{"formula": "Hf₅CN₄", "sg": "R3̄m, no. 166", "case": "substitutional O on the N site (site 1 of 2), doped with 8.33% oxygen", "xc": "PBE", "density of states within about 0.4 eV of the Fermi energy [states/eV per atom]": 0.268}
{"formula": "Ge₂SiN₄", "sg": "P2₁/m, no. 11", "case": "(010) surface, 6.0 Å thin film", "xc": "vdW-DF-C09", "remark": "doubtful: it includes the strain energy of another functional's geometry", "specific surface energy [J/m^2]": 2.4}
{"formula": "NiFe", "sg": "R3̄m, no. 166", "case": "(112̄0) surface, 5.0 Å thin film", "xc": "PBE", "magnetic moment [μB/atom]": 1.8}
{"formula": "PtTe", "sg": "R3̄m, no. 166", "case": "neutral missing Pt atom, 28-atom cell, Pt-rich growth conditions", "xc": "r²SCAN+rVV10", "remark": "doubtful: it includes the strain energy of another functional's geometry", "E_form [eV]": 2.2}
{"formula": "HfSSe", "sg": "Cm, no. 8", "case": "substitutional N on the S site (site 1 of 3), doped with 11.1% nitrogen", "xc": "PBE+D3(BJ)", "calculated largest energy gap near the Fermi level [eV]": 0.658, "calculated occupied-unoccupied gap [eV]": 0.000}
{"formula": "SnGeO₄", "sg": "Cmmm, no. 65", "case": "(100) surface, 13.1 Å thin film", "xc": "RPBE", "remark": "doubtful: it includes the strain energy of another functional's geometry", "specific surface energy [J/m^2]": 0.7}
{"formula": "delta1-MoN", "case": "(112̄0) surface, 7.2 Å thin film", "xc": "PBE", "mean NN distance [angstrom]": 2.122, "film thickness (nucleus to nucleus) [angstrom]": 5.620, "shortest interatomic contact [angstrom]": 2.073}
{"formula": "AuGaPAs", "sg": "R3m, no. 160", "case": "(112̄0) surface, 5.8 Å thin film", "xc": "PBE", "conduction band minimum below the vacuum level [eV]": 4.7}
{"formula": "SnGe", "sg": "F4̄3m, no. 216", "xc": "PBE", "density of states within about 0.4 eV of the Fermi energy [states/eV per atom]": 0.067}
{"formula": "K₂Se₃", "sg": "Cmc2₁, no. 36", "case": "(110) surface, 6.0 Å thin film", "xc": "LDA", "specific surface energy [J/m^2]": 0.3}
{"formula": "NaBi", "case": "(110) slab, roughly 14 Å in thickness, corresponding to a {100} face of the cubic parent", "xc": "r2SCAN", "electron work function [eV]": 3.0}
{"formula": "InGaAs2", "sg": "Pmn21", "case": "(100) surface, 12.4 Å film", "xc": "r2SCAN", "mean NN distance [angstrom]": 2.486, "film thickness (nucleus to nucleus) [angstrom]": 11.13, "shortest interatomic contact [angstrom]": 2.405}
{"formula": "PbSb2Te4", "sg": "R-3m", "case": "Cl substituting for Te (3-fold site), 1 in 16", "xc": "LDA", "substitutional energy [eV]": -0.4}
{"formula": "GaBNP", "sg": "Pmn21", "xc": "PET-OMat-S (machine-learned potential)", "atomic volume [Å3/atom]": 12}
{"formula": "RbO₃Br", "sg": "R3m, no. 160", "case": "(112̄0) surface, 6.1 Å thin film", "xc": "PBEsol", "conduction band minimum below the vacuum level [eV]": 2.2}
{"formula": "GaP", "case": "(110) surface, 7.8 Å thin film", "xc": "PBE+D3", "conduction band minimum below the vacuum level [eV]": 3.9, "lab value": "electron affinity 3.45 eV (single crystal, (110) face, cleaved surface, approximate preliminary value, photoemission)"}
{"formula": "ZrLiSiAs", "sg": "P4/nmm, no. 129", "case": "(100) surface, 5.4 Å thin film", "xc": "PBE", "electron work function [eV]": 4.1}
{"formula": "Cd2Zn3O5", "sg": "R3m", "xc": "PBE", "lattice parameter a [angstrom]": 3.382, "c-axis length [angstrom]": 42.54}
{"formula": "ScGaN2", "sg": "Pmmn", "xc": "PW91", "remark": "doubtful: it includes the strain energy of another functional's geometry", "enthalpy of formation [eV atom⁻¹]": -1.0}
{"formula": "SnSi₂CGe₂", "sg": "Imm2, no. 44", "case": "(100) surface, 5.8 Å thin film", "xc": "PET-OMAD-S (machine-learned potential)", "specific surface energy [J/m^2]": 1.2}
{"formula": "HgSO₄", "sg": "Pmn2₁, no. 31", "case": "(100) surface, 9.8 Å thin film", "xc": "PBEsol", "mean NN distance [angstrom]": 1.613, "film thickness (nucleus to nucleus) [angstrom]": 8.872, "shortest interatomic contact [angstrom]": 1.475}
{"formula": "Pb₄S₃Se", "sg": "R3̄m, no. 166", "case": "(101̄0) surface, 6.2 Å thin film", "xc": "PBE", "mean NN distance [angstrom]": 2.735, "film thickness (nucleus to nucleus) [angstrom]": 7.689, "shortest interatomic contact [angstrom]": 2.561}
{"formula": "1T-TiSe₂", "case": "two-dimensional crystal, 2 layers thick", "xc": "optB88-vdW", "density of states within about 0.2 eV of the Fermi energy [states/eV per atom]": 0.234}
{"formula": "ZrO₂", "sg": "Pca2₁, no. 29", "case": "(010) surface, 15.3 Å thin film", "xc": "rigid-ion Morse (force field)", "specific surface energy [J/m^2]": 2.9, "lab value": "ZrO2 (amorphous): mean surface energy 0.7 J/m² (surface enthalpy, derived from calorimetric data)"}